{"compound": "pair of neutral Mn and Rh atoms in vacuum", "system": "lowest electronic state found, spin-unrestricted", "method": "scalar-relativistic r²SCAN", "net number of unpaired spins (0.6 Å apart)": 2, "net number of unpaired spins (0.7 Å apart)": 4, "net number of unpaired spins (0.8 Å apart)": 4, "net number of unpaired spins (0.9 Å apart)": 4, "net number of unpaired spins (1 Å apart)": 2, "net number of unpaired spins (1.1 Å apart)": 2}
{"compound": "amorphous Al2O3 with 7.2 OH per nm²", "system": "intact adsorbed Al(NMe2)3, coverage 0.90 per nm²", "method": "r²SCAN on r²SCAN+rVV10 geometries", "remark": "one small patch, and a learned potential made the glass; the surface is metastable, as it has a lower form; at best metastable, as a reacted form is lower; a bond of the surface opens", "shift of the vacuum level by the adsorbate (relative to the adsorbate-free surface) [eV]": -0.35}
{"compound": "F on O's site in amorphous In-Ga-Zn oxide (In:Ga:Zn = 4:1:1)", "system": "at an O site originally bonded to Ga at 1.98 Å, Zn at 2.05 Å, In at 2.11 Å, In at 2.21 Å, Fermi level at the conduction band minimum, against ½F2 and ½O2", "method": "hybrid DFT (HSE06)", "remark": "a learned potential made the glass; not checked against measurements; one site in one model; may include the glass's own relaxation", "formation energy (charge +1) [eV]": -1.08, "formation energy (charge -1) [eV]": 0.50}
{"compound": "substitutional As on the Si site at the CoSi2(111)/3C-SiC(111) coincidence interface (both sides Si-terminated)", "system": "one solute atom per 1.10 nm², matched at 9:13 surface cells, rotated by 13.9°, SiC strained by 1.5% and 1.5%", "method": "DFT-PBEsol", "remark": "not checked against measurements; an idealized interface, with no sites tried inside the SiC", "segregation energy from a substitutional site in bulk CoSi2 (negative if bound) (most stable site) [eV]": -0.68}
{"compound": "Mo", "space_group": "Im-3m", "system": "F adatom on the (110) surface, unreconstructed, with the step along [1-11], on the vicinal (5 4 -1) surface with terraces 11.5 Å wide, one F per 8.1 Å of step, with F at the step, bonded to 2 Mo of the step's edge", "method": "DFT-PBEsol", "height above the unrelaxed step edge [Å]": 1.28, "offset from the unrelaxed step edge towards the lower terrace [Å]": 0.66, "shortest F-Mo distance [Å]": 2.08}
{"compound": "clean W(110) vs. amorphous SiO2 with 4.1 OH/nm²", "system": "initial uptake of tricarbonyl(trimethylenemethane)ruthenium after the inhibitor acetylacetone (enol) (100 Pa; a full layer wherever it stays), precursor at 10 Pa", "method": "transition-state theory on rev-vdW-DF2//r²SCAN+rVV10 (no better than guessing on published processes)", "remark": "this method missed its lab check on sticking probabilities; first steps on ideal surfaces, not a film's selectivity; one patch of a glass that a learned potential made; the limits are for a further step that takes 1 s or no time; the reference surface relaxed to a lower form; the slab has a lower form; this approach missed its lab check on selectivity; uptake on W(110) is rough", "lower limit of log10 of the uptake rate on W(110) over that on SiO2 (250 °C)": -21.7, "lower limit of log10 of the uptake rate on W(110) over that on SiO2 (350 °C)": -18.5, "upper limit of log10 of the uptake rate on W(110) over that on SiO2 (250 °C)": -19.3, "upper limit of log10 of the uptake rate on W(110) over that on SiO2 (350 °C)": -14.5}
{"compound": "FSG (SiOF) with 7 at.% F (modeled as Si36F8O68)", "system": "one Ne atom, at one cell's bottleneck, in a ring of 8 Si and 8 O atoms, centred 2.38 Å from the nearest atom of the undisturbed glass, closest contact Ne to O 2.58 Å, at the transition state", "method": "r²SCAN+rVV10", "remark": "the glass is a bond-switching model", "harmonic wavenumber of the guest with the glass held still (highest mode) [cm-1]": 210, "harmonic wavenumber of the guest with the glass held still (2nd highest mode) [cm-1]": 80}
{"compound": "amorphous gallium zinc oxide with an atomic Ga:Zn ratio of 1:2", "system": "Ga atom (bonded to 4 O; 3.57 Å from the defect) at an O vacancy holding two H (charge +2; as one H on metal and a hydroxyl; the missing O was bonded to 1 Ga and 3 Zn; nearest metals Ga at 1.9 Å, Zn at 1.9 Å, Zn at 2.1 Å, Zn at 2.8 Å and Zn at 3.3 Å)", "method": "DFT (r2SCAN)", "remark": "such values missed their lab check; a learned potential made the glass", "quadrupole coupling C_Q of ⁷¹Ga [MHz]": 19.3, "field-gradient asymmetry η": 0.68}